{"formula": "Ag2TeS", "sg": "Cmc21", "case": "(100) surface, 11.1 Å film", "xc": "SG4", "remark": "doubtful: it includes the strain energy of another functional's geometry", "γ_surf [J/m^2]": 0.31}
{"formula": "(11-20)-oriented VMoN2 surface", "sg": "No. 187", "case": "film 7.0 angstroms in thickness", "xc": "r2SCAN+D3(BJ)-ATM", "γ_surf [J/m^2]": 3.07}
{"formula": "(100)-oriented Ni2GaGe2 surface", "sg": "No. 59", "case": "film 6.0 angstroms in thickness", "xc": "HISS+SOC", "remark": "doubtful: it includes the strain energy of another functional's geometry", "γ_surf [J/m^2]": 1.11}
{"formula": "(001)-oriented Zr6NbRh5 surface", "sg": "No. 71", "case": "film 20.6 angstroms in thickness", "xc": "DFT-PBEsol", "γ_surf [J/m^2]": 1.73}
{"formula": "(100)-oriented Fe2Ir surface", "sg": "No. 12", "case": "film 12.5 angstroms in thickness", "xc": "HISS", "remark": "doubtful: it includes the strain energy of another functional's geometry", "γ_surf [J/m^2]": 2.51}
{"formula": "(010)-oriented ordered Ga0.2Al0.8P0.4Sb0.6 surface", "sg": "No. 8", "case": "film 4.2 angstroms in thickness", "xc": "DFT-HSE06", "γ_surf [J/m^2]": 0.53}
{"formula": "Ag2Al", "sg": "C2/c", "case": "(110) surface, 8.2 Å film", "xc": "r2SCAN+rVV10", "remark": "doubtful: a label or description may not fit the structure that was computed", "γ_surf [J/m^2]": 1.36}
{"formula": "(100)-oriented HfNb4N5 surface", "sg": "No. 87", "case": "film 14.1 angstroms in thickness", "xc": "SevenNet-l3i5 (machine-learned potential)", "γ_surf [J/m^2]": 1.37}
{"formula": "NiB", "sg": "I41/amd", "case": "(110) surface, 6.2 Å film", "xc": "MACE-MPA-0 (machine-learned potential)", "γ_surf [J/m^2]": 1.88}
{"formula": "(11-20)-oriented Ir3Co4 surface", "sg": "No. 160", "case": "film 5.2 angstroms in thickness", "xc": "MACE-MPA-0 (machine-learned potential)", "γ_surf [J/m^2]": 2.48}
{"formula": "(010)-oriented In2AlBSb4 surface", "sg": "No. 8", "case": "film 10.7 angstroms in thickness", "xc": "DFT-r2SCAN", "γ_surf [J/m^2]": 0.35}
{"formula": "(110)-oriented ordered Ba0.5Ca0.5Au surface", "sg": "No. 225", "case": "film 8.0 angstroms in thickness", "xc": "PET-MAD-S 1.6 (machine-learned potential)", "γ_surf [J/m^2]": 0.54}
{"formula": "(001)-oriented MnAl2Ge surface", "sg": "No. 63", "case": "film 11.8 angstroms in thickness", "xc": "HSE12", "remark": "doubtful: it includes the strain energy of another functional's geometry", "γ_surf [J/m^2]": 1.25}
{"formula": "SmPt2Ge2", "sg": "P4/nmm", "case": "(100) surface, 4.3 Å film", "xc": "PBEsol+SOC", "γ_surf [J/m^2]": 1.14}
{"formula": "SrSn2Se3", "sg": "Pmc21", "case": "(010) surface, 11.0 Å film", "xc": "r2SCAN+SOC", "remark": "doubtful: it includes the strain energy of another functional's geometry", "γ_surf [J/m^2]": 0.29}
{"formula": "(110)-oriented RuCo4Ni surface", "sg": "No. 38", "case": "film 5.3 angstroms in thickness", "xc": "DFT-r2SCAN", "γ_surf [J/m^2]": 2.64}